Calculated properties

Formula	Symmetry	Theory	Result
Mg5PtAu4	P4/mmm	r2SCAN meta-GGA	bulk modulus K 99 GPa
SrNiIn	C2/m	r2SCAN meta-GGA	imaginary part of the dielectric constant due to interband transitions at 3 eV 8.1; imaginary part of the dielectric constant due to interband transitions at 5 eV 3.8
NbPd4Zn5	P4/mmm	r2SCAN meta-GGA	reflectivity (450 nm) 48 %; reflectivity (550 nm) 58 %; reflectivity (633 nm) 63 %; reflectivity (650 nm) 63 %
Cs2Ga2As2O	C2/m	r2SCAN+rVV10	me* along b 0.13 m_e; electron effective mass in a direction tilted 7 degrees from the a axis 0.57 m_e; conduction-band effective mass at 7° from the normal to the (001) plane 5.2 m_e
Na6Mn2V4O15	P2/c	r2SCAN+U	Mn 3d electron count per atom (filled states) 5.1; centroid of the occupied Mn 3d PDOS (E_VBM = 0) -2.33 eV; V 3d electron count per atom (filled states) 3.0; centroid of the occupied V 3d PDOS (E_VBM = 0) -4.37 eV; O 2p electron count per atom (filled states) 4.9; centroid of the occupied O 2p PDOS (E_VBM = 0) -3.36 eV
C6H14MgN8O14	P-1	r2SCAN+rVV10	ΔHf -0.56 eV/atom
Cd2PaVO6	R3	HSE06 hybrid DFT	theoretical min. direct gap 2.68 eV
perovskite MnVO3	Pnma	r2SCAN+U	energy separation to the next valence band of the same spin 0.07 eV